{"formula": "Zr4CuSnC2", "sg": "No. 187", "xc": "r2SCAN", "magnetic moment per atom [Bohr magnetons per atom]": 0.00}
{"formula": "La4NiIr", "sg": "No. 12", "xc": "r2SCAN", "magnetic moment per atom [Bohr magnetons per atom]": 0.12}
{"formula": "AgCo5Se8", "sg": "Cm", "xc": "r2SCAN", "magnetic moment per atom [Bohr magnetons per atom]": 0.00}
{"formula": "Ba2Ac2Mn4O11", "sg": "No. 65", "xc": "r2SCAN+U", "magnetic moment per atom [Bohr magnetons per atom]": 0.00}
{"formula": "NiSeO2", "sg": "No. 5", "xc": "r2SCAN+U+rVV10", "magnetic moment per atom [Bohr magnetons per atom]": 0.00}
{"formula": "Cs3Rb3AlF8", "sg": "No. 166", "xc": "r2SCAN", "magnetic moment per atom [Bohr magnetons per atom]": 0.06}
{"formula": "K4YU3S8", "sg": "No. 166", "xc": "r2SCAN+rVV10", "magnetic moment per atom [Bohr magnetons per atom]": 0.56}
{"formula": "Mg2Co3Ga4", "sg": "No. 69", "xc": "r2SCAN", "magnetic moment per atom [Bohr magnetons per atom]": 0.00}
{"formula": "Ni6S5", "sg": "Cmc21", "xc": "r2SCAN", "magnetic moment per atom [Bohr magnetons per atom]": 0.00}
{"formula": "YV2B6", "sg": "No. 191", "xc": "r2SCAN", "magnetic moment per atom [Bohr magnetons per atom]": 0.00}
{"formula": "NiFe5O8", "sg": "No. 12", "xc": "r2SCAN+U", "magnetic moment per atom [Bohr magnetons per atom]": 0.43}
{"formula": "FeRh2Cu2", "sg": "No. 166", "xc": "r2SCAN", "magnetic moment per atom [Bohr magnetons per atom]": 0.99}
{"formula": "Mn2Pt5Al", "sg": "Pbam", "xc": "r2SCAN", "magnetic moment per atom [Bohr magnetons per atom]": 0.00}
{"formula": "Ti2O2(PO4)", "sg": "C2/m", "xc": "r2SCAN+U", "magnetic moment per atom [Bohr magnetons per atom]": 0.00}
{"formula": "Ba8P5Se", "sg": "I-4", "xc": "r2SCAN+rVV10", "magnetic moment per atom [Bohr magnetons per atom]": 0.05}
{"formula": "HfTi4Nb2", "sg": "No. 166", "xc": "r2SCAN", "magnetic moment per atom [Bohr magnetons per atom]": 0.00}